{"formula": "PdMoZr2", "sg": "P4/mmm", "xc": "DFT-r2SCAN", "bulk modulus [GPa]": 151}
{"formula": "BaFe12O19", "sg": "P63/mmc", "xc": "r2SCAN+U", "density [g/cm^3]": 5.26, "energy relative to competing phases [meV per atom]": 0, "measured": "density = 5.295 g/cm³ (M-type hexagonal, theoretical (X-ray) density)"}
{"formula": "Cu3Pd", "sg": "R-3m", "xc": "DFT-r2SCAN", "total magnetic moment per atom [Bohr magnetons per atom]": 0.00}
{"formula": "NiLa2Si(001) surface", "sg": "Amm2", "xc": "the study of adsorption in BEEF-vdW (on RPBE's structures)", "BEEF-vdW error estimate for E_ads(H) [eV]": 0.07, "BEEF-vdW error estimate for E_ads(S) [eV]": 0.19, "spread of the difference between the H* and S* binding energies across the BEEF-vdW ensemble [eV]": 0.18}
{"formula": "chalcopyrite magnesium silicon arsenide", "xc": "a search for surface states (r2SCAN)", "remark": "may differ on a face or cut of like energy", "calculated band gap narrowing due to unoccupied surface states [eV]": 0.43, "calculated intrusion of filled surface bands into the bulk gap [eV]": 0.00, "calculated energy range of the band gap covered by surface states [eV]": 0.43}
{"formula": "Ge2ON2", "sg": "Cmc21", "xc": "r2SCAN+rVV10", "calculated bandgap [eV]": 3.40}
{"formula": "Ba2K2Te2O9", "sg": "P63/mmc", "xc": "DFT-r2SCAN", "total magnetic moment per atom [Bohr magnetons per atom]": 0.00}
{"formula": "V8GaZn16Bi7O48", "sg": "P1", "xc": "DFT-r2SCAN", "bulk modulus [GPa]": 78}
{"formula": "Sn2Ag3Te4", "sg": "C2/c", "xc": "r2SCAN+rVV10", "modulus of elasticity in shear [GPa]": 13, "Young's modulus of elasticity [GPa]": 36}
{"formula": "V2Ga4O9", "sg": "C2/m", "xc": "DFT-HSE06", "total magnetic moment per atom [Bohr magnetons per atom]": 0.00}
{"formula": "AlTa2C MAX phase(0001) surface", "sg": "P63/mmc", "xc": "RPBE", "E_ad of H using RPBE [eV]": -1.066}
{"formula": "ZnPtTb2", "sg": "P21/m", "case": "neutral zinc-site vacancy, Zn-rich", "xc": "DFT-r2SCAN", "defect formation energy [eV]": 0.92}